First-principles data

When copper on the carbon site in 3C-SiC (relaxed off-site Cu, interstitial–vacancy-like configuration, defect charge +3) is calculated with r2SCAN meta-GGA, the d(Cu–C) for the 3 closest C neighboring Cu or its starting site is 2.14 angstrom, the Cu–C bond-stretching force constant k (3 closest C among the neighbours of Cu and of its original site) is 3.7 eV/Å², the d(Cu–Si) for the 3 closest Si neighboring Cu or its starting site is 2.19 angstrom, the Cu–Si bond-stretching force constant k (3 closest Si among the neighbours of Cu and of its original site) is 8.6 eV/Å², the interatomic distance between Cu and the 4th nearest of the silicon atoms neighboring it or its starting position is 3.42 angstrom and the Cu–Si bond-stretching force constant (4th closest Si atom among the neighbours of Cu and of its original site) is -0.6 eV/Å².